Calculated properties

Crystal  Space group  Case  Method  Remark  Result
boundary diffusion of N along the Σ5 (001) TGB in face-centered cubic Ir  -  -  r²SCAN  this method missed its lab check  activation energy including any defect formation (along [310]) 1.78 eV; activation energy including any defect formation (along [-130]) 1.78 eV; activation energy in the easiest direction minus the bulk's -0.48 eV; activation energy in the easiest direction minus the bulk's, plus the segregation energy -2.05 eV
amorphous In-Ga-O with In:Ga = 1:1  -  O atom (bonded to 1 In and 2 Ga; 2.40 Å from the defect) at interstitial H (charge -1; as a hydroxyl; nearest metals Ga at 2.6 Å, In at 2.6 Å, In at 2.6 Å, Ga at 3.1 Å and In at 3.2 Å)  LAK on r2SCAN geometries  such values missed their lab check; a learned potential made the glass; it may ionize in a larger cell; metals trap two of the electrons, and in HSE06 such forms are almost never as stable as charge +1; includes a lasting rearrangement of the glass  quadrupole coupling C_Q of ¹⁷O 4.87 MHz
HfO2:(Mg,Mo) in the polar Pca2₁ phase, on 6.25% and 6.25% of cation sites respectively  -  zero stress, one Hf28Mg2Mo2O64 special quasirandom structure (SQS)  HSE06 on r2SCAN+rVV10 geometries  not checked against measurements  theoretical band gap (counting any defect levels) 3.12 eV
bare anatase TiO2(001)  -  etch step *TiCl2 + HCl(g) → *TiCl2-Cl + H (on 1 O) (HCl splitting its H-Cl bond; once the site has reacted with 2 HCl), 1.28 nm² surface cell  transition-state theory on ωB97M-V//r2SCAN+rVV10  not checked against measurements; the reference surface relaxed to a lower form; the surface is metastable, as it has a lower form  log10 of the rate of crossing the barrier in s⁻¹ (from the gas at 1 Torr, per free site, 25 °C) 4.2; log10 of the rate of crossing the barrier in s⁻¹ (from the gas at 1 Torr, per free site, 250 °C) 3.5; log10 of the rate of crossing the barrier in s⁻¹ (from the gas at 1 Torr, per free site, 600 °C) 3.2; log10 of the rate constant of crossing the barrier in s⁻¹ (from the adsorbed state, 25 °C) 9.5; log10 of the rate constant of crossing the barrier in s⁻¹ (from the adsorbed state, 250 °C) 10.5; log10 of the rate constant of crossing the barrier in s⁻¹ (from the adsorbed state, 600 °C) 10.9
Ru(0001) with a quarter monolayer of atomic oxygen adsorbed at hcp hollows in a (2×2) arrangement  -  surface Ru atom (bonded to 9 Ru, and to 2 C of the adsorbate; 1.2 Å below the adsorbate-free surface's top heavy atom) beside intact adsorbed CpH, 0.99 nm⁻² coverage  r2SCAN ΔSCF on r2SCAN+rVV10 geometries  its lab check passed, but had no case like this; a bond of the surface opens  core-level Ru 3d5/2 binding energy (from the Fermi level, calibrated to one measured line) 279.84 eV; core-level Ru 3d5/2 binding-energy shift (relative to the substrate's own line) -0.15 eV; initial-state part of the Ru 3d5/2 shift (relative to the substrate's own line) -0.17 eV; final-state (screening) part of the Ru 3d5/2 shift (relative to the substrate's own line) 0.02 eV
TS for gas-phase activation of SiH2Cl2 by Ru(CH2CHCH2)2 via oxidative addition to form Ru(CH2CHCH2)2(SiH2Cl)Cl  -  reaction step 2 of 2 on the singlet potential energy surface  ωB97X-D3(BJ)  -  Si-Cl distance (bond that the reaction breaks) 2.54 Å; Si-Cl Mayer bond order (bond that the reaction breaks) 0.40; Ru-Si distance (bond that the reaction forms) 2.22 Å; Ru-Si Mayer bond order (bond that the reaction forms) 0.78; Ru-Cl distance (bond that the reaction forms) 2.44 Å; Ru-Cl Mayer bond order (bond that the reaction forms) 0.60
wet chemical oxidation of the Si-Si bond in silicon (cluster model SiH(SiH3)2-SiH3) by aqueous HO2⁻  -  1 extra explicit H2O, etchant concentration 1 mol/L, multi-step oxidative route  LC-ωPBE-D3(BJ)/SMD//B3LYP-D4  this method missed its lab check; in ωB97M-V/SMD it lies below a neighboring minimum, so is no barrier from that side; with so few waters the separated reactants lie too high, so the etchant seems too reactive  Gibbs energy of the first transition state relative to the separated reactants (Si-O forms, 25 °C) 33.6 kJ/mol
B at the coincidence interface of Cu(111) with N-terminated WC-type TaN(0001)  -  most stable site, one solute atom per 0.66 nm², matched at 4:3 surface cells, rotated by 30°, TaN strained by -0.6% and -0.6%  r²SCAN  an idealized interface, with no sites tried inside the TaN  shortest B-N distance from the solute 1.50 Å; Bader charge of the B solute 2.01 e; Voronoi volume of the B solute 7.9 Å³
bare (111)-oriented silver surface  -  adsorbed product of the step AlMe3 → AlMe2* + Me*, 0.87 nm⁻² coverage  r2SCAN on r2SCAN+rVV10 geometries  the product may have lower forms  work function with the adsorbate 4.38 eV
V_O + H near the interface of a-HfO2 on a-Al2O3  -  depth in a-Al2O3 = 1.9 Å, relative to interface 1  TASK  one site in one model; a metastable level in HSE06; the passivant doesn't stay bonded at the defect; the same calculation in HSE06 missed its lab check  transition level above valence band of amorphous HfO2 (+3/+2) 4.16 eV; transition level above valence band of amorphous HfO2 (+2/+1) 0.42 eV
Si-Si oxidation in SiF3-SiH3 (Si cluster model) by aqueous H2O2 + NH3  -  stepwise oxidation mechanism, with 3 additional explicit waters, etchant as a preformed complex at 1 M  PBE0-D3(BJ)/SMD//B3LYP-D4  this method missed its lab check; in ωB97M-V/SMD it lies below a neighboring minimum, so is no barrier from that side  Gibbs energy of the second transition state relative to the separated reactants (H transfer, 25 °C) 25.6 kJ/mol
TaSi2  P6222  Rh migration by the vacancy mechanism, on Ta's site, paired with a vacancy of Ta  r²SCAN  this method missed its lab check; an upper bound; a lower path may be missing  activation energy of diffusion at a fixed vacancy concentration 5.30 eV
RC for the gas-phase protolysis MoO2I2 + HN(CH3)2 → MoO2(N(CH3)2)I + HI  -  calculated as a singlet  ωB97M-V//ωB97X-D3(BJ)  not checked against measurements  enthalpy at 298 K relative to the separated reactants -86.1 kJ/mol
gaseous InH(NH3)  -  name: amminehydridoindium  binary-encounter-Bethe (BEB) theory on G0W0 levels//ωB97X-D3(BJ)  not checked against measurements  total electron-impact ionization cross section at 50 eV 8.94 Å²; total electron-impact ionization cross section at 70 eV 9.13 Å²; total electron-impact ionization cross section at 100 eV 8.73 Å²; total electron-impact ionization cross section at 200 eV 6.95 Å²; total electron-impact ionization cross section at 500 eV 4.19 Å²; total electron-impact ionization cross section at 1000 eV 2.58 Å²
amorphous In-Zn-O with In:Zn = 1:3  -  O atom (bonded to 3 In and 1 Zn; 3.02 Å from the defect) at interstitial H (charge -1; as H on metal; nearest metals Zn at 1.7 Å, In at 1.9 Å, Zn at 2.2 Å, In at 2.5 Å and Zn at 2.9 Å)  HSE06 on r2SCAN geometries  such values missed their lab check; a learned potential made the glass; usually not the lowest form at this charge  quadrupole coupling C_Q of ¹⁷O 2.90 MHz
Al(C2H5)3/Al-terminated RuAl(100) with an F precoverage of 11.2 nm⁻²  -  surface cell area 1.07 nm²  rev-vdW-DF2  the layer rearranges into a higher form than its reference, and a lower one may exist; it may split as it lands  shortest bond from adsorbate C to surface Al 2.07 Å; longest Al-C bond length within the adsorbate 2.51 Å; longest C-C bond length within the adsorbate 1.54 Å
ZnInGaO4 (indium gallium zinc oxide)  R3m  Pt replacing Zn (Pt_Zn), modeled as ordered, net defect charge +2 e, N↑ − N↓ = 2  HSE06 (partly with r2SCAN force constants) + T-matrix  not checked against measurements; the defect's scattering is probably a little low; a charged defect's resonance can depend on the cell's size; leaves out scattering by the defect's spin or reorientation; the real, disordered material conducts heat much less well  lowest resonant phonon-scattering frequency (sharp or broad, from the scattering phase shifts) 1.4 THz
Ge(100)-(2×1):Cl with one Cl per dimer Ge atom  -  recoil ejection of GeCl from the surface, whole-group recoil of GeCl (3 Ge-Ge bonds to the surface, Ge depth 2.03 Å below the highest atom), polar angle 50° from the outward normal, random unblocked azimuth, 1.28 nm² cell, 0 K  r2SCAN molecular dynamics  not checked against measurements  outward kinetic energy left to the GeCl once it has escaped (estimated after a recoil of 10.4 eV) 0.19 eV; outward kinetic energy left to the GeCl once it has escaped (estimated after a recoil of 10.97 eV) 0.38 eV
additional Cl atom in a-Ir45Ta55  -  single cell, most stable site, neighbours Ta 2.41, 2.43, 2.44, 2.55, 2.67 Å, no ZPE  r²SCAN  not checked against measurements; a site's energy may be too low, if the glass itself settled; a most stable site has a host atom moved to another place, and a lower one may have been missed; a learned potential made the glass  solution energy at the most stable site (per atom, from Cl2 gas) 0.82 eV
amorphous ZnSnO3  -  reaction Sn-O + HF → Sn-F + H-O of one molecule with one Sn-O bond, at one 2 Å bond picked for a low transition state, with the attacked Sn bonded to 5 O, and the leaving O to 2 Sn and 1 Zn at angles of 126° and 132° to the bond  PBE0-D3(BJ) on r2SCAN+rVV10 geometries  a learned potential made the glass  theoretical gap of the cell at Γ (before the molecule comes) 3.13 eV
C-type yttrium oxide  -  Ti replacing Y (Ti_Y), 6-fold O-coordinated Y site, mean distance 2.28 Å, total magnetic moment 0 μB for q = +1 and 1 μB for q = 0  DD-r2SCAN  such barriers missed their lab check, and real ones can be far lower  Marcus capture barrier (electron capture at charge +1) 0.33 eV
additional Ar atom in a-Ti35Al15N50  -  in one cell, at the highest saddle of the easiest endless path, with nearby atoms Ti 2.32, N 2.44, Al 2.51, N 2.52, N 2.57, Ti 2.59, Al 2.61 Å away  r²SCAN  a learned potential made the glass  Bader charge of Ar -0.18 e; rough partial volume of Ar 14.2 Å³; largest displacement of a host atom (one of N) 2.30 Å
gaseous InCpCl2  -  name: dichloro(cyclopentadienyl)indium  G0W0@ωB97X-D3(BJ)//ωB97X-D3(BJ)  -  binding energy of occupied level 1 (counted from the highest, with levels of like energy grouped) 9.3 eV
Ti2CN  I41/amd  Na migration by the vacancy mechanism, an ordered alloy, on Ti's site, paired with a vacancy of Ti  r²SCAN  this method missed its lab check  activation energy of diffusion at a fixed vacancy concentration 4.19 eV
amorphous In-Ga-Zn oxide (In:Ga:Zn = 3:1:1)  -  Ga atom (bonded to 4 O; 3.23 Å from the defect) at an O vacancy holding one H (charge -1; as H on metal; the missing O was bonded to 2 In and 2 Zn; nearest metals Zn at 1.7 Å, Zn at 1.9 Å, In at 2.4 Å, Zn at 2.5 Å and Ga at 3.2 Å)  LAK on r2SCAN geometries  such values missed their lab check; a learned potential made the glass; it may ionize in a larger cell; metals trap two of the electrons, and in HSE06 such forms are almost never as stable as charge +1; includes a lasting rearrangement of the glass  quadrupole coupling C_Q of ⁷¹Ga 16.6 MHz
individual iridium atom adsorbed on the (111) surface of gold under an equibiaxial compressive strain of 1.5%  -  -  transition-state theory on RPBE with r2SCAN+rVV10's prefactor  not checked against measurements; functionals disagree on its spin  rate per path of hopping in the easiest direction (25 °C) 4.6e+10 s⁻¹; rate per path of hopping in the easiest direction (100 °C) 9.9e+10 s⁻¹
ordered Mg0.5Zn0.5Se  P-4m2  As replacing Zn (As_Zn), atomically ordered alloy  r2SCAN+rVV10 with HSE06 band edges  a charge may not be stable; the host's gap may be too narrow  transition level above valence band (+2/+1) 0.22 eV; transition level below conduction band (+2/+1) 2.73 eV
hydrogen loss from adsorbed Si3H8 (Si3H8* → SiH3SiH2SiH2* + H*) on the Si-terminated C54-TiSi2(111) slab carrying 3.7 preadsorbed N(CH3)2/nm²  -  surface cell area 1.36 nm²  optB88-vdW//rev-vdW-DF2  the same calculation in rev-vdW-DF2 missed its lab check on clean surfaces' barriers; the surface itself rearranges; the layer rearranges into a higher form than its reference, and a lower one may exist; any barrier to entering the layer is left out  energy of the transition state relative to the gas-phase reactant 0.58 eV
AlN (aluminum nitride)  -  B replacing Al paired with Y replacing Al (B_Al–Y_Al), charge -1, spin 1/2, about Cs symmetry, nucleus: B with 3 N at 1.52 to 1.59 Å and 2 Al at 2.38 to 2.39 Å, part of the defect and with the most spin  r2SCAN on HSE06 geometries  -  quadrupole coupling eQVzz/h of ¹¹B -0.34 MHz; net spin on the atom (in its Voronoi cell) 0.433 electrons
hydroxylated α-Al2O3(0001) with 15.3 × 10¹⁴ bridging OH cm⁻², after replacing 5.1 × 10¹⁴ OH cm⁻² by Br  -  removal of one surface atom as AlBr3(g), 1.37 nm² surface cell  HSE06//r2SCAN+rVV10  not checked against measurements; a rebuilt layer, which a real surface needn't reach; an upper bound  removal energy (at the easiest site found, with any ligands taken from the surface) 1.75 eV
reaction CoCp2(g) + 2 SiH4(g) → CoSi2(s) + 2 CpH(g) + 3 H2(g)  -  -  optB88-vdW//rev-vdW-DF2  this method missed its lab check, putting depositions too far uphill  electronic reaction energy -1.87 eV; reaction free energy with each gas at 1 bar (200 °C) -2.86 eV; reaction free energy with each gas at 1 bar (300 °C) -3.08 eV; reaction free energy with each gas at 1 bar (400 °C) -3.29 eV
Ga2O3 in the amorphous state  -  O atom (of a hydroxyl; neighbours Ga at 1.91 Å (which has 3 O), Ga at 2.00 Å (5 O); H at 0.963 Å; 0.96 Å from the defect) at interstitial H (charge -1; as a hydroxyl; nearest metals Ga at 2.5 Å, Ga at 2.6 Å, Ga at 3.1 Å, Ga at 3.1 Å and Ga at 3.2 Å)  r2SCAN ΔSCF  a learned potential made the glass; metals trap two of the electrons; includes a lasting rearrangement of the glass; without the cell's charged background, about 0.2 eV higher per unit of positive charge  core-level O 1s binding-energy shift (relative to its element's mean in the defect-free film) 0.39 eV